## NaGdGe30Te24Se8 (R3m)
r2SCAN+rVV10 results
remark: the magnetic order is undecided
total magnetic moment per atom: 0.11 Bohr magnetons per atom

## Li3Ba3YSc2O9 (C2221)
r2SCAN+rVV10 results
density: 5.20 g cm⁻³
energy relative to competing phases: 3 meV atom⁻¹
E_coh per atom: 5.90 eV per atom

## PtSi (P63/mmc)
r²SCAN results
total magnetic moment per atom: 0.00 Bohr magnetons per atom

## Hf2Zr3Ru4Pt2 (I4/mmm)
r²SCAN results
density: 12.45 g cm⁻³
energy relative to competing phases: 43 meV atom⁻¹
E_coh per atom: 6.88 eV per atom
density of states at the Fermi level: 0.30 per eV per atom

## (001) Cu3Ga2Al2 surface (P4/mmm)
r²SCAN results
surface energy: 0.93 J/m²

## HfIrAs (Pnma), (100) surface
r²SCAN results
work function Φ: 3.69 eV

## LiIn2GaSb2Te2 (P-4m2)
an optimally tuned hybrid (PBE-based) results
tuned fraction of short-range exact exchange: 24.0 %
spread of the Wannier function used for tuning: 4.43 Å²

## (110) LiRhZnSn surface (F-43m)
r²SCAN results
remark: on (110), nearest to Rh
dissociative adsorption barrier of gas-phase H2 (r2SCAN): 0.12 eV